Task: estimate the GGA-PBEsol result for LaCO (space group C2/m, #12).
Answer: minimum atomic pair distance r_min 1.261 Å

Q: What does r2SCAN-L give for CaAuCuGe2 (space group I-4m2)?
A: The electronic density of states near the Fermi level (within about 0.4 eV) is 0.321 states/eV per atom.

Q: What does r2SCAN+rVV10 give for a neutral Co antisite on the Pt site in PdPtCo2Ge2 (space group P4mm, #99) (24-atom cell)?
A: The electronic density of states near the Fermi level (within about 0.4 eV) is 0.540 states/eV per atom, the electron spin polarization in an energy window around E_F is -57.27 %, the total spin moment per cell is 8.14 μ_B and the largest atomic spin magnetic moment is 1.490 μ_B.

Task: estimate the PET-MAD-S 1.6 (machine-learned potential) result for TaNb2Mo3 (space group Amm2).
Answer: E_form -0.07 eV/atom

Task: estimate the HSE result for Ga4As2PBi (space group P-42m, #111).
Answer: mixing enthalpy with respect to P-43m Ga4As3Bi and P-43m Ga4P3Bi 2.465 meV atom⁻¹

Q: What does AM05 give for BaRhB (space group P4/nmm, #129)?
A: The electronic density of states near the Fermi level (within about 0.4 eV) is 0.599 states/eV per atom.

Task: estimate the DFT-LDA result for the (10-10) surface of SrMgAu2Ga2 (space group P-3m1) (3.9 Å film) (remark: doubtful).
Answer: electronic density of states near the Fermi level (within about 0.2 eV) 0.559 states/eV per atom

Task: estimate the GGA-PBEsol result for the (100) facet of Rh3Pd (space group I4/mmm, #139) (7.6 Å film).
Answer: surface formation energy 2.55 J/m2

Task: estimate the HSE result for a neutral native As interstitial in ordered Ca4As2.5P0.5 (space group I-4, #82) (28-atom cell).
Answer: electronic density of states near the Fermi level (within about 0.4 eV) 0.148 states/eV per atom

Q: What does r2SCAN+D3(BJ)-ATM give for the (111) facet of Rb2PdF6 (space group Fm-3m, #225) (4.9 Å film)?
A: The computed energy gap is 2.90 eV.

Task: estimate the PET-OMAD-S (machine-learned potential) result for Sb substituting for Ge (site 6 of 8) in Ge8SSe5Te2 (space group Pm) (1 in 16) (remark: doubtful: it includes the strain energy of another functional's geometry).
Answer: substitution energy E_sub 0.25 eV

Task: estimate the GGA-PBEsol result for a (100) film of Rh6CoPt2 (about 11 Å thick (on the ordered crystal's own axes), with Ru for the outermost Rh).
Answer: magnetic moment 0.41 μB per atom

Task: estimate the EAM (force field) result for the (100) facet of WCo2Pt (space group I-4m2, #119) (7.3 Å film).
Answer: surface formation energy 2.33 J/m2

Q: What does r²SCAN give for Cr substituting for Ag in AgNCO (space group R-3) (1 in 6)?
A: The total spin moment per cell is 5 μ_B and the largest atomic spin magnetic moment is 3.601 μ_B.

Q: What does DFT-LDA give for the (11-20) facet of RuNi2Cu2 (space group R-3m, #166) (8.9 Å film) (remark: doubtful: it includes the strain energy of another functional's geometry)?
A: The surface formation energy is 2.66 J/m2.

Q: What does r²SCAN give for SrIn2N2 (space group P6_3/mmc, #194)?
A: The E_form is -0.46 eV/atom.